Compound & Symmetry & System & Method & Remark & Result \\
\hline
(100)-oriented Nb10Ta surface & C2/m, #12 & 16.2-Å-thick slab & HSE12s & - & near-Fermi-level density of states (DOS, window half-width ≈ 0.2 eV) 1.158 states/eV per atom \\
(10-10)-oriented Ti3Hf3Ge2Si surface & P-62m, #189 & 18.1-Å-thick slab & r²SCAN & - & near-Fermi-level density of states (DOS, window half-width ≈ 0.2 eV) 0.693 states/eV per atom \\
(110)-oriented AlAuTi surface & I4mm, #107 & 4.1-Å-thick slab & MGGAC & - & near-Fermi-level density of states (DOS, window half-width ≈ 0.2 eV) 1.262 states/eV per atom \\
(100)-oriented Pd2Ca2Sr surface & P4/mbm, #127 & 15.8-Å-thick slab & r2SCAN+SOC & - & near-Fermi-level density of states (DOS, window half-width ≈ 0.2 eV) 0.326 states/eV per atom \\
(100)-oriented Zr2CSi surface & Pmn2_1, #31 & 4.8-Å-thick slab & TM & - & near-Fermi-level density of states (DOS, window half-width ≈ 0.2 eV) 0.686 states/eV per atom \\
(101)-oriented AuMgBa surface & P4/nmm, #129 & 4.0-Å-thick slab & r2SCAN+SOC & doubtful & near-Fermi-level density of states (DOS, window half-width ≈ 0.2 eV) 0.590 states/eV per atom \\
CoPt2O6 & - & (10-10) film, about 13 Å thick (on the ordered crystal's own axes), with Se for the outermost O & PBEsol & - & near-Fermi-level density of states (DOS, window half-width ≈ 0.2 eV) 0.637 states/eV per atom; spin polarisation near the Fermi level -25.30 %; largest local spin magnetic moment μ_spin 2.575 Bohr magnetons \\
(11-20)-oriented Mo3CrC2N2 surface & P3m1, #156 & 5.6-Å-thick slab & r2SCAN+rVV10 & - & near-Fermi-level density of states (DOS, window half-width ≈ 0.2 eV) 0.470 states/eV per atom; spin polarisation near the Fermi level 9.63 %; largest local spin magnetic moment μ_spin 1.965 Bohr magnetons \\
LiYbO2 & - & (001) film, about 7 Å thick & HSE06 & - & near-Fermi-level density of states (DOS, window half-width ≈ 0.2 eV) 0.496 states/eV per atom \\
Ta3V3Rh2 & R32 & - & optB88-vdW & - & near-Fermi-level density of states (DOS, window half-width ≈ 0.2 eV) 0.768 states/eV per atom \\
(0001)-oriented Mo5Ti2 surface & R-3m, #166 & 6.4-Å-thick slab & rMS-RPBEl & - & near-Fermi-level density of states (DOS, window half-width ≈ 0.2 eV) 1.601 states/eV per atom \\
YAl & Pm-3m & (110) surface, 5.0 Å film & vdW-DF3-opt1 & - & near-Fermi-level density of states (DOS, window half-width ≈ 0.2 eV) 0.797 states/eV per atom \\
MnNi3 & I4/mmm & (100) surface, 8.8 Å film & r²SCAN & - & near-Fermi-level density of states (DOS, window half-width ≈ 0.2 eV) 0.688 states/eV per atom; spin polarisation near the Fermi level -68.75 %; largest local spin magnetic moment μ_spin 4.086 Bohr magnetons \\
(11-20)-oriented CuNiBa6 surface & P-31c, #163 & 7.6-Å-thick slab & SG4 & - & near-Fermi-level density of states (DOS, window half-width ≈ 0.2 eV) 1.040 states/eV per atom \\
Au2PdLa3Mg3 & P-62m, #189 & - & PBEsol & - & near-Fermi-level density of states (DOS, window half-width ≈ 0.2 eV) 0.873 states/eV per atom; polycrystalline shear modulus in the Voigt-Reuss-Hill approximation 19.45 GPa; polycrystalline Young's modulus (Hill) 53.07 GPa; elastic stiffness c11 85.94 GPa; elastic stiffness c12 44.11 GPa; elastic stiffness c13 62.60 GPa \\
AlAu3Pd & C2/m, #12 & - & PBEsol & - & near-Fermi-level density of states (DOS, window half-width ≈ 0.2 eV) 0.289 states/eV per atom; polycrystalline shear modulus in the Voigt-Reuss-Hill approximation 34.64 GPa; polycrystalline Young's modulus (Hill) 96.98 GPa; Hill-averaged Poisson ratio 0.400; polycrystalline longitudinal sound velocity 3.715 km s⁻¹; aggregate shear-wave velocity V_S 1.518 km s⁻¹ \\